{"compound": "bare tungsten(110)", "system": "MoOCl4 adsorbed on a full inhibitor layer of aniline (bound by aniline → C6H6N* + ½ H2; 2.7 per nm²), supercell area 1.48 nm², p_gas = 10 Pa", "method": "transition-state theory on r²SCAN+rVV10", "remark": "not checked against measurements; the inhibitors move aside, over an unknown barrier; with estimated vibrations", "log10 θ_mol,eq (fractional, non-reactive) at 400 °C": 0.0}
{"compound": "bare copper(111)", "system": "reaction Ru(tmm)(CO)3 → Ru(tmm)(CO)2* + CO* (Ru(tmm)(CO)3 = tricarbonyl(trimethylenemethane)ruthenium) at a full inhibitor layer of isopropanol (bound by iPrOH → C3H7O* + ½ H2; 3.4 per nm²), less one molecule per cell,, 1.48 nm² of surface per supercell", "method": "r²SCAN+rVV10", "remark": "the inhibitors move aside, over an unknown barrier", "atoms-in-molecules (AIM) charge of the reacting Cu atom at the transition state [e]": 0.14, "atoms-in-molecules (AIM) charge of the reacting Ru atom at the transition state [e]": 0.62, "atoms-in-molecules (AIM) charge of the reacting C atom at the transition state [e]": 0.68}